Calculated properties

Zn2SbAs (#19)
functional: r2SCAN+rVV10
ΔHf: -0.10 eV atom⁻¹

Na5CuSb2 (#166)
functional: r²SCAN
ΔHf: -0.45 eV atom⁻¹

GaAl2 (#129)
functional: r2SCAN+rVV10
ΔHf: 0.05 eV atom⁻¹

Cs2PdP2 (#63)
functional: r2SCAN+rVV10
ΔHf: -0.67 eV atom⁻¹

Tl2WO4 (#62)
functional: r²SCAN
ΔHf: -1.75 eV atom⁻¹
measured: Tl2WO4 (phase not stated): formation enthalpy -1159 kJ/mol (298 K)

SrTi2SnO6 (#38)
functional: r²SCAN
ΔHf: -2.97 eV atom⁻¹

In3Se2 (#166)
functional: r2SCAN+rVV10
ΔHf: -0.48 eV atom⁻¹

BiCuSn3Se5 (#156)
functional: HSE06
ΔHf: -0.36 eV atom⁻¹

SnGeTe2 (R3m)
functional: r2SCAN+rVV10
ΔHf: -0.15 eV atom⁻¹

Cs2ZnTiO4 (#4)
functional: r²SCAN
ΔHf: -2.37 eV atom⁻¹

Ag5Pb2O6 (P-31m)
functional: r²SCAN
ΔHf: -0.57 eV atom⁻¹

Y2Cu(SO4)2(TeO3)2 (#2)
functional: r2SCAN+U
ΔHf: -2.09 eV atom⁻¹

CaB2C16 (Cm)
functional: r²SCAN
ΔHf: -0.08 eV atom⁻¹

VReS4 (#62)
functional: r2SCAN+rVV10
ΔHf: -0.92 eV atom⁻¹

CaAl2SiS6 (#64)
functional: PBEsol
ΔHf: -1.18 eV atom⁻¹

Ag2AlBTe4 (#82)
functional: r²SCAN
ΔHf: -0.14 eV atom⁻¹

CdCN2 (#194)
functional: r2SCAN+D4
ΔHf: -0.04 eV atom⁻¹

ThNi2Si2 (#139)
functional: r²SCAN
ΔHf: -0.86 eV atom⁻¹

InGeAsS (#160)
functional: r²SCAN
ΔHf: -0.36 eV atom⁻¹

aragonite CaCO3 (#62)
functional: r²SCAN
ΔHf: -2.43 eV atom⁻¹
measured: formation enthalpy -1207 kJ/mol (orthorhombic)

Cs5Ta4ReOF28 (#1)
functional: r2SCAN+rVV10
ΔHf: -3.35 eV atom⁻¹

PaMn2 (#194)
functional: r²SCAN
ΔHf: -0.02 eV atom⁻¹

RbHfON (Pbca)
functional: r²SCAN
ΔHf: -2.03 eV atom⁻¹

ErHSe (#187)
functional: r²SCAN
ΔHf: -1.65 eV atom⁻¹

columbite-type MnV2O6
functional: r²SCAN
ΔHf: -2.45 eV atom⁻¹
measured: MnV2O6 (C2/m): formation enthalpy -2.303 eV/atom (298 K, calorimetry)

Rb2PbO3 (#36)
functional: HSE06+D3
ΔHf: -1.27 eV atom⁻¹

MoO2 (#62)
functional: r²SCAN
ΔHf: -1.89 eV atom⁻¹
measured: MoO2 (P21/c): formation enthalpy -588.9 kJ/mol (298 K)

Fe3Ni (#225)
functional: r²SCAN
ΔHf: -0.04 eV atom⁻¹

PbTi2SnW2O12 (#1)
functional: r²SCAN
ΔHf: -2.46 eV atom⁻¹

BiS (#225)
functional: PBEsol
ΔHf: -0.13 eV atom⁻¹

Rh2O3(II)
functional: r²SCAN
ΔHf: -0.89 eV atom⁻¹
measured: Rh2O3 (phase not stated): formation enthalpy -383 kJ/mol (298 K)

B5CN4 (#119)
functional: r²SCAN
ΔHf: -0.95 eV atom⁻¹